Computed values

formula; case; theory; remark; result
InGaZnO₄ quenched into the amorphous state at 270 K ps⁻¹; O atom (neighbours Zn at 1.89 Å (which has 4 O), Zn at 1.97 Å (5 O), In at 2.09 Å (6 O)), melt-quench model no. 2, without defects; HSE06 ΔSCF on r2SCAN geometries; "not checked against measurements; a learned potential made the glass"; O 1s chemical shift in binding energy, referenced to the average of all O sites in the defect-free film -0.73 eV
dissociation of SiCl₃F* into SiCl₃* and F* on Si-terminated hexagonal MoSi₂(101̄1); -; harmonic transition-state theory on rev-vdW-DF2; this method missed its lab check on barriers; "log₁₀ of the forward rate constant kf (s⁻¹) at 200 °C 1.5; log₁₀ of the forward rate constant kf (s⁻¹) at 300 °C 3.3; log₁₀ of the forward rate constant kf (s⁻¹) at 400 °C 4.6; lg(k_rev/s⁻¹) at 300 °C, site-normalised, unit coverages 1.4; log10 of the fraction of gas-phase collisions with the surface that lead to reaction at 300 °C -9.6"
freestanding (101)-oriented ZrO₂ thin film 12 cation layers thick, cut from the ferroelectric orthorhombic Pca2_1 phase; polar axis ∥ c, adsorbate-free, P+ and P− faces refer to the as-cut slab; one-shot HSE06 on r2SCAN+rVV10 orbitals and geometries; "not checked against measurements; the film left that phase as it relaxed, and what it became depends on the search; the k-mesh can miss a band edge"; "ionization potential (IP) on the positive-polarization side 7.17 eV; ionization energy of the negative polar surface 7.16 eV; electron affinity of the positive polar surface 1.96 eV; electron affinity of the negative polar surface 1.96 eV; calculated band gap Eg (counting any surface states) 5.20 eV"
gas-phase reaction AsF3 + NH3 → AsF2(NH2) + HF; -; ωB97M-V//PBE0-D3(BJ); "not checked against measurements; the barrier from the reactants' complex may be much higher"; "apparent enthalpy barrier of the single step at 298 K, relative to infinitely separated reactants 55.8 kJ mol⁻¹; ΔG‡ (298 K, 1 bar), one step, relative to separated reactants 98 kJ mol⁻¹; ΔG‡ (500 K, 1 bar), one step, relative to separated reactants 127 kJ mol⁻¹; ΔG‡ (700 K, 1 bar), one step, relative to separated reactants 156 kJ mol⁻¹"
slab model of the monoclinic ZrO₂ (1̄11) surface (P21/c, free-standing, 6 cation layers); 2 Zr of the second cation layer replaced by Gd, with 1 O vacancy, per 44 Å² cell, no adsorbates; PBEsol on r2SCAN+rVV10 geometries; not checked against measurements; "solution energy E_sol referenced to C-type Gd₂O₃ and monoclinic ZrO₂ 0.306 eV per Gd; change in vacuum-level discontinuity on dopant incorporation (surface near the dopants minus remote surface) -0.09 eV"
hydroxylated β-Ga₂O₃(010) surface with 5.8 terminal and 5.8 bridging OH groups per nm²; "Mo atom (in ClMoO2; bonded to 2 O and Cl, and to 3 O of the surface) of the adsorbed product of the step O-H* + MoO2Cl2 → O-MoO2Cl* + HCl, adsorption density 0.73 nm⁻²"; r2SCAN on r2SCAN+rVV10 geometries; the product may have lower forms; ground-state q_Bader(Mo) 2.66 e
gas-phase DI channel e⁻ + BH(OH₂) → 2e⁻ + B(OH₂)⁺ + H; -; ωB97M-V//ωB97X-D3(BJ); "not checked against measurements; a structure keeps a stray imaginary mode; the neutral has a lower form"; Eth (thermochemical, 0 K) 9.76 eV
amorphous In-Ga-Zn oxide (In:Ga:Zn = 5:1:3); "Zn atom (neighbours O at 1.94, 2.02 and 2.03 Å; H at 1.65 Å; nearest metal Zn at 2.87 Å; 1.65 Å from the defect) at interstitial H (charge -1; as H on metal; nearest metals Zn at 1.7 Å, In at 1.8 Å, Zn at 2.6 Å, Zn at 3.1 Å and Ga at 3.2 Å)"; LAK ΔSCF on r2SCAN geometries; "not checked against measurements; a learned potential made the glass; usually not the lowest form at this charge; without the cell's charged background, about 0.2 eV higher per unit of positive charge"; Zn 2p chemical shift in binding energy, referenced to the average of all Zn sites in the defect-free film -0.06 eV